{"compound": "C at the asymmetric 35.4° grain boundary (1 -4 1)/(-11 -4 5) (Σ27) in fcc Cu", "system": "lowest arrangement found, 4.92 solute atoms per nm²", "method": "DFT (r2SCAN)", "remark": "a lower structure may exist", "nearest-neighbor C-Cu distance (shortest) [angstrom]": 1.94, "⟨q_Bader⟩ of solute C [e]": -0.66, "mean atomic volume of the C solutes from Voronoi tessellation [Å³]": 7.6}